| Formula | Case | Method | Remark | Result |
|---|---|---|---|---|
| V_O with NH added near the interface of m-HfO2(001) on a-SiO2 | 6.2 Å into the amorphous SiO2 from interface 1 | HSE06 | one site in one model; includes a wider rearrangement of the stack; not checked against measurements | binding energy (positive if bound) relative to a free NH radical (Fermi level at the VBM of monoclinic HfO2) -1.01 eV; binding energy (positive if bound) relative to a free NH radical (Fermi level at mid-gap of monoclinic HfO2) 3.95 eV |
| O vacancy decorated with NH near the interface of amorphous SiO2 on amorphous InGaZnO4 | 1.6 Å into the amorphous SiO2 from interface 1 | HISS | one site in one model; a nearby site is lower; a lower state of another sort isn't counted; the passivant doesn't stay bonded at the defect; not checked against measurements | NH-radical binding energy (bound if >0), q = +1 before and after binding 5.45 eV |
| O vacancy decorated with NH near the interface of amorphous HfO2 on amorphous InGaZn4O7 | 0.6 Å into the amorphous InGaZn4O7 from interface 1 | HSE06 | one site in one model; a nearby site is lower; a lower state of another sort isn't counted; includes a wider rearrangement of the stack; a lower structure may be missing; the passivant doesn't stay bonded at the defect; an unsure charge correction; its depth differs with its charge; not checked against measurements | energy gain upon attaching a gas-phase NH radical (EF − E_VBM = 0 in amorphous InGaZn4O7) 10.39 eV; E_bind relative to a free NH radical (EF = EV + Eg/2 in amorphous InGaZn4O7, positive if exothermic) 5.44 eV |